Simulation summary

compound	symmetry	case	functional	result
FePtPdCu	I-4m2, no. 119	-	DFT (PBEsol)	average DOS within approximately ±0.4 eV of the Fermi level 0.561 states/eV per atom; degree of spin polarisation around EF -41.73 %; maximum local spin moment 3.187 Bohr magnetons
Ta3NbCo12	Cmmm, no. 65	neutral vacancy on the Ta sublattice (site 2 of 2), 32-atom cell	DFT (r2SCAN)	average DOS within approximately ±0.4 eV of the Fermi level 0.659 states/eV per atom; degree of spin polarisation around EF -82.69 %; total spin magnetic moment of the cell 19.36 Bohr magnetons; maximum local spin moment 1.356 Bohr magnetons
CaPt4Si2	P4_2/mnm, no. 136	Hf on the Ca site, 1 in 4	DFT (PBEsol)	average DOS within approximately ±0.4 eV of the Fermi level 0.432 states/eV per atom
La2MnPt9	P4/mmm	-	WC	average DOS within approximately ±0.4 eV of the Fermi level 0.695 states/eV per atom; degree of spin polarisation around EF 11.23 %; maximum local spin moment 3.986 Bohr magnetons
La4NP2Bi	Cmcm, no. 63	-	DFT (PBEsol)	average DOS within approximately ±0.4 eV of the Fermi level 0.252 states/eV per atom
Ni3Sn	I4/mmm, no. 139	Al on the Sn site, 1 in 8	DFT (r2SCAN)	average DOS within approximately ±0.4 eV of the Fermi level 0.926 states/eV per atom
TaMo4Se10	P1, no. 1	-	MS1	average DOS within approximately ±0.4 eV of the Fermi level 0.336 states/eV per atom
Li2MgIr	P-43m, no. 215	-	HSE12s	average DOS within approximately ±0.4 eV of the Fermi level 0.260 states/eV per atom
TaS2	R-3m, no. 166	O on the S site, 12.5% O	optB88-vdW	average DOS within approximately ±0.4 eV of the Fermi level 0.478 states/eV per atom
BaB2VO6	R-3	Si substituting for B, 1 in 8	DFT (PBEsol)	average DOS within approximately ±0.4 eV of the Fermi level 0.339 states/eV per atom; degree of spin polarisation around EF 99.85 %; total spin magnetic moment of the cell 5 Bohr magnetons; maximum local spin moment 1.238 Bohr magnetons
Sr3Ca2Al5Sn	P-6m2, no. 187	Cd on the Ca site, 16.7% Cd	DFT (PBEsol)	average DOS within approximately ±0.4 eV of the Fermi level 0.462 states/eV per atom
Ti10Ge3Si3	Amm2, no. 38	Sb on the Si site (site 2 of 2), 1 in 6	hybrid DFT (HSE06)	average DOS within approximately ±0.4 eV of the Fermi level 0.446 states/eV per atom
NbMo7	R-3m, no. 166	Sc on the Nb site, 1 in 4	HISS	average DOS within approximately ±0.4 eV of the Fermi level 0.373 states/eV per atom
Cu2GeS3	Imm2	Mg substituting for Cu, 1 in 10	hybrid DFT (HSE06)	average DOS within approximately ±0.4 eV of the Fermi level 0.090 states/eV per atom
ScZrRuCo	F-43m, no. 216	Pd on the Co site, 1 in 8	BEEF-vdW	average DOS within approximately ±0.4 eV of the Fermi level 0.496 states/eV per atom; degree of spin polarisation around EF 21.41 %; total spin magnetic moment of the cell 2.908 Bohr magnetons; maximum local spin moment 0.734 Bohr magnetons
TaCo2Al	Fm-3m, no. 225	Au on the Co site, 1 in 16	DFT (PBEsol)	average DOS within approximately ±0.4 eV of the Fermi level 0.598 states/eV per atom; degree of spin polarisation around EF -8.10 %; total spin magnetic moment of the cell 14.01 Bohr magnetons; maximum local spin moment 1.027 Bohr magnetons